compound & system & theory & average W–O bond distance to the ligand [Å] & average W–O(oxo) bond length [Å] & average W–OH bond length [Å] & W–water bond distance (avg.) [Å] & no. of H-bonds donated to outer H₂O & n_HB accepted from outer-shell waters \\
\hline
[WO2(H3SiO4)(OH)(H2O)2](aq) & octahedral, singlet, ligand bound by 1 O, protonated at O ×3; ligand, in any protonation state: silicate & B3LYP-D4/C-PCM with 12 explicit outer waters & 1.933 & 1.744 & 1.951 & 2.295 & 7 & 6 \\